Computed values

At the HSE06@PBE level, AlGaIn2As4 in Cm, monoclinic shows a calculated minimum direct band gap of 0.895 eV.
According to PET-OMat-S (machine-learned potential), ZnSn2SeTe2 in P3m1, trigonal has a V/N of 29.8 A^3/atom.
According to DFT-PBEsol, ordered Al1.5Ga0.5S3 in R3, rhombohedral (+0.75% uniaxial deformation along [0001]) has a V/N of 17.4 A^3/atom.
According to PET-OMat-S (machine-learned potential), PdPt2Fe6Mn in P4mm, tetragonal has a G_Hill of 68.32 GPa, a Hill Young's modulus EH of 181.1 GPa, an elastic stiffness c11 of 267.9 GPa, an elastic stiffness c12 of 101.8 GPa, an elastic stiffness c13 of 151.0 GPa and an elastic stiffness c33 of 213.0 GPa.